First-principles data

Q: What does PBEsol ΔSCF on r²SCAN+rVV10 geometries give for a surface Zr atom (bonded to 5 O, and to C of the adsorbate; 1.0 Å below the adsorbate-free surface's top heavy atom) beside reacted CF2 (split into CF (on O and Zr) and F (on Zr)) on clean (-111) face of ZrO2 in the monoclinic phase (coverage = 0.75/nm2) (remark: its lab check passed, but had no case like this; its calibration, in a metal, may not carry over; other products may be lower; less sure for a transition metal in a compound)?
A: The core-level Zr 3d5/2 binding energy (from the vacuum level of the adsorbate-free surface, calibrated to one measured line) is 186.35 eV.